First-principles data

With r2SCAN + spin-orbit coupling, we obtain for LaRh (Cmcm) (r2SCAN structure, axes a < c < b) a ρ₀λ product along a (constant mean free path approximation) of 31.2 ×10⁻¹⁶ Ω m², a ρ₀λ product along b (constant mean free path approximation) of 41.6 ×10⁻¹⁶ Ω m², a resistivity–mean free path product for transport along c, constant-λ approximation of 22.9 ×10⁻¹⁶ Ω m² and a constant-mean-free-path ρλ (harmonic mean over the three principal axes) of 30.1 ×10⁻¹⁶ Ω m². With harmonic transition-state theory on optB88-vdW//rev-vdW-DF2, we obtain for CH₃I* → CH₃* + I* on the Si-terminated tetragonal WSi₂(112) surface (remark: the same calculation in rev-vdW-DF2 missed its lab check on barriers) a log10 of the forward rate constant in s⁻¹ at 200 °C of 8.2, a log10 of the forward rate constant in s⁻¹ at 300 °C of 8.9, a log10 of the forward rate constant in s⁻¹ at 400 °C of 9.3, a lg(k_rev/s⁻¹) at 300 °C, site-normalised, unit coverages of -9.8 and a log₁₀ of the surface reaction probability per collision from the gas phase at 300 °C of -1.5. With r²SCAN, we obtain for H bound to the Ti vacancy in AlTi₂N (P6₃/mmc, hexagonal) (H adjacent to 1 Al and 2 Ti) (remark: not checked against measurements) a binding energy of interstitial hydrogen to the vacancy excluding ZPE (positive for attraction) of 0.39 eV and an E_b of interstitial H to the vacancy (with ZPE, E_b > 0 for attraction) of 0.36 eV. With ωB97M-V//PBE0-D3(BJ), we obtain for the gas-phase reaction AlEt2Cl → AlHEtCl + C2H4 (remark: not checked against measurements) a ΔH(298 K) of reaction of 125.3 kJ/mol, a reaction Gibbs energy, Δ_rG, at T = 298 K and p = 1 bar of 80 kJ/mol, a reaction Gibbs energy, Δ_rG, at T = 500 K and p = 1 bar of 48 kJ/mol and a reaction Gibbs energy, Δ_rG, at T = 700 K and p = 1 bar of 16 kJ/mol. Calculations on thermal ALD of CoSi films on a (100)-oriented, Co/Si-terminated CoSi substrate by successive exposures to Co(1,4-diisopropyl-1,4-diazabutadiene)2 and SiH₂I₂ (doses: 10 Pa for 2 s then 100 Pa for 10 s, with 5 s purges, iPr-dad: 1,4-diisopropyl-1,4-diazabutadiene) with a mean-field microkinetic model on rev-vdW-DF2 (worse than guessing on published processes) (remark: this model missed its lab check; growth from the precursor alone may be false; the model has no sink for the precursor's carbon, so any that stays limits growth; some by-products' volatility is assumed; no growth of CoSi, with solid C favoured; that may be false, as this functional puts deposition too far uphill) yield a net Co deposition per ALD cycle at 300 °C of 0.017 atoms/nm², a net Si deposition per ALD cycle at 300 °C of 0.034 atoms/nm², a net Co deposition per ALD cycle at 400 °C of 0.093 atoms/nm² and a net Si deposition per ALD cycle at 400 °C of 0.19 atoms/nm². With RPBE on rescaled r2SCAN geometries, we obtain for a self-supporting film (orientation (0001), thickness 1.07 nm) of Ru (P6₃/mmc, hexagonal) (5 atomic layers thick, top surface covered by an ordered chlorine overlayer at 7.9 atoms nm⁻², T = 300 K, current ∥ [112̄0]) (remark: not checked against measurements; the adsorbed atoms are so close that they probably repel and overlap) a ballistic conductance per width G/W at -0.2 eV relative to the Fermi level of 16.9 G₀/nm, a ballistic conductance per width G/W at -0.1 eV relative to the Fermi level of 17.9 G₀/nm, a ballistic conductance per width G/W at +0.1 eV relative to the Fermi level of 19.1 G₀/nm and a ballistic conductance per width G/W at +0.2 eV relative to the Fermi level of 19.4 G₀/nm. With r²SCAN, we obtain for an O atom (neighbours Ga at 1.86 Å (which has 3 O), Ga at 1.87 Å (4 O), Ga at 1.88 Å (4 O); 3.07 Å from the defect) at an O vacancy (charge +1; the missing O was bonded to 2 Ga and 1 Zn; nearest metals Ga at 1.6 Å, Zn at 1.9 Å, Ga at 2.5 Å, Ga at 3.0 Å and In at 3.5 Å) in amorphous 1:3:2 indium-gallium-zinc oxide (remark: a learned potential made the glass; it may ionize in a larger cell; this form is never the stable one in HSE06) a s-like net spin within the atom's PAW radius of 0.008 electrons and a p contribution to the atom's net spin in its projector augmented-wave (PAW) sphere of 0.037 electrons. Calculations on interstitial H in amorphous In-Zn oxide (In:Zn = 1:2) (156-atom sample no. 3) with HSE06 + transition-state theory with r2SCAN prefactors (remark: a learned potential made the glass; the activation energy is too high, to judge by measurements) yield a log10 of the defect diffusion coefficient in cm²/s for charge state +1 at 100 °C of -20.1, a log10 of the defect diffusion coefficient in cm²/s for charge state +1 at 200 °C of -15.9, a log10 of the defect diffusion coefficient in cm²/s for charge state +1 at 300 °C of -13.2 and a log10 of the defect diffusion coefficient in cm²/s for charge state +1 at 400 °C of -11.2. With LAK on r2SCAN geometries, we obtain for an O atom (bonded to 3 Ga; 3.68 Å from the defect) at interstitial H (charge -1; as a hydroxyl; nearest metals Ga at 2.4 Å, Ga at 2.6 Å, Ga at 2.6 Å, Ga at 2.8 Å and Zn at 2.8 Å) in amorphous Ga-Zn-O with Ga:Zn = 5:1 (remark: such values missed their lab check; a learned potential made the glass; it may ionize in a larger cell; metals trap two of the electrons, and in HSE06 such forms are almost never as stable as charge +1; includes a lasting rearrangement of the glass) a ¹⁷O NMR quadrupolar coupling parameter C_Q of 5.60 MHz. Calculations on a Ga atom (neighbours O at 1.84, 1.88, 2.01 and 2.02 Å; H at 1.67 Å; nearest metal Zn at 3.11 Å; 1.67 Å from the defect) at an O vacancy holding one H (charge -1; as H on metal; the missing O was bonded to 1 In, 1 Ga and 2 Zn; nearest metals Ga at 1.7 Å, Zn at 2.0 Å, Zn at 2.4 Å, In at 3.1 Å and Ga at 3.2 Å) in InGaZnO₄ in the amorphous phase with HSE06 on r2SCAN geometries (remark: such values missed their lab check; a learned potential made the glass; it may ionize in a larger cell; metals trap two of the electrons, and in HSE06 such forms are almost never as stable as charge +1) yield a gallium-71 quadrupolar coupling C_Q of 23.3 MHz and an electric field gradient asymmetry parameter of 0.45. With r2SCAN-D4//ωB97X-D3(BJ), we obtain for the dipolar dissociation (DD) channel e⁻ + GaH₂ → H⁻ + [GaH]⁺ + e⁻ (gas phase) (remark: not checked against measurements) a minimum energy thermochemically required for the reaction at 0 K of 9.51 eV. With HSE06 on r2SCAN geometries, we obtain for interstitial C at the 90° Shockley partial in Si (Fd-3m) (Burgers vector 1/6⟨112⟩, line along ⟨110⟩, glide plane (111), core structure: glide set, with the single-period reconstruction, one defect per 15.4 Å of line) (remark: the same calculation in r2SCAN missed its lab check) an E_b to the dislocation (E_b > 0 attractive), E_F − E_VBM = 0.1 eV of 1.89 eV and an E_b to the dislocation (E_b > 0 attractive), E_F − E_VBM = 0.98 eV of 2.45 eV. Calculations on substitutional nitrogen (N_O) near the interface in an amorphous Al₂O₃-on-InGaZnO₄ stack, both layers amorphous (at a depth of 6.5 Å in amorphous InGaZnO₄ from interface 1) with TASK (remark: one site in one model; a metastable level in HSE06; the glass itself may hold the carrier; the same calculation in HSE06 missed its lab check) yield a 0/-1 CTL referenced to the VBM of amorphous InGaZnO₄ of 0.55 eV. With r²SCAN, we obtain for the Al_Cu + H_i defect complex in Cu (Fm3̄m, cubic) (108-atom host supercell) (remark: not checked against measurements) a binding energy of the lowest-energy configuration found (positive = attractive) of 0.003 eV. With LDA, we obtain for GaN:Mg,Nb (4.17 and 2.08 cat%, respectively), layered hexagonal structure with the layers fixed flat (zero stress, one Ga₄₅Mg₂NbN₄₈ special quasirandom structure (SQS)) (remark: the same calculation in HSE06 missed its lab check) a calculated E_gap (counting any defect levels) of 1.65 eV. Calculations on gaseous NiCl2(PH3) (name: dichloro(phosphine)nickel) with CCSD(T)//ωB97X-D3(BJ) (remark: not checked against measurements) yield a first vertical ionization energy of 9.74 eV, a vertical electron affinity EA_v of 2.45 eV, an adiabatic electron affinity of 2.68 eV and a vertical detachment energy of the anion of 3.01 eV.